DFT results

At the r²SCAN level, Zr3Fe2 in P4/mmm, no. 123 shows a shortest Zr–Fe bond length of 2.75 Å and a minimum Zr–Zr interatomic distance of 3.12 Å.

According to r²SCAN, Y6Al2C in Fm-3m, no. 225 has a shortest Y–C bond length of 2.39 Å and a shortest Y–Al bond length of 3.43 Å.

At the r2SCAN+rVV10 level, BaSnTe3 in C2/m, no. 12 shows a shortest Sn–Te bond length of 2.73 Å and a shortest Ba–Te bond length of 3.54 Å.

According to r²SCAN, CaMgPd2 in P4/mmm, no. 123 has a shortest Ca–Pd bond length of 2.88 Å and a shortest Mg–Pd bond length of 2.88 Å.

According to r2SCAN+rVV10, CdBiSb in C2/m, no. 12 has a shortest Cd–Sb bond length of 2.97 Å and a shortest Cd–Bi bond length of 3.12 Å.

According to r²SCAN, Rb2Ca2O3 in P21/c, no. 14 has a shortest Ca–O bond length of 2.21 Å and a shortest Rb–O bond length of 2.85 Å.

According to r2SCAN+U, Ni7(PO4)6 in C2/m has a shortest P–O bond length of 1.48 Å and a shortest Ni–O bond length of 1.93 Å.

At the r²SCAN level, LaMgPdSi2 in I-4m2, no. 119 shows a minimum Si–Si interatomic distance of 2.38 Å, a shortest Mg–Si bond length of 2.60 Å, a shortest Pd–Si bond length of 2.60 Å and a shortest La–Si bond length of 3.21 Å.

At the r2SCAN+rVV10 level, In2(C2O4)3·6H2O in P21/c, no. 14 shows a shortest H–O bond length of 0.97 Å, a shortest C–O bond length of 1.24 Å and a shortest In–O bond length of 2.17 Å.

According to r2SCAN+U, CaEuFeNbO6 in F-43m, no. 216 has a shortest Nb–O bond length of 1.97 Å, a shortest Fe–O bond length of 1.98 Å, a shortest Ca–O bond length of 2.79 Å and a shortest Eu–O bond length of 2.79 Å.

At the r²SCAN level, PdZr6N4 in Cmcm shows a shortest Zr–N bond length of 2.21 Å and a shortest Pd–Zr bond length of 2.69 Å.

According to r²SCAN, Ag3Te2Se in Immm, no. 71 has a shortest Ag–Se bond length of 2.76 Å and a shortest Ag–Te bond length of 2.85 Å.

At the r²SCAN level, La5In2Si in Pbam, no. 55 shows a minimum La–La interatomic distance of 3.07 Å, a shortest La–Si bond length of 3.07 Å and a shortest La–In bond length of 3.32 Å.

At the r2SCAN+rVV10 level, Ti2SbSe6 in C2/m shows a shortest Ti–Se bond length of 2.51 Å and a shortest Sb–Se bond length of 2.71 Å.

According to r²SCAN, La3PuS4 in C2/m, no. 12 has a shortest Pu–S bond length of 2.86 Å and a shortest La–S bond length of 2.92 Å.

According to r²SCAN, NiAu3 in I4/mmm, no. 139 has a minimum Au–Au interatomic distance of 2.81 Å and a shortest Ni–Au bond length of 2.81 Å.